Formula	Symmetry	System	Functional	Remark	Result
SnZnO3	R32	at a pressure of 15 GPa	SevenNet-0 (machine-learned potential)	-	volume 11.0 Å³ per atom
CoAgCu2Al6	P3m1	-	DFT (PBEsol)	-	DOS near E_F (about ±0.2 eV) 0.204 states/eV per atom
Mg7HgSe6Te2	Amm2	-	PET-OMat-S (machine-learned potential)	-	formation enthalpy -1.01 eV/atom
Ge2ScSbTe5	Cm	-	DFT (PBEsol)	doubtful: the gap is so narrow that the bands may be inverted	hole effective mass m_h* harmonically averaged over directions 0.218 m_0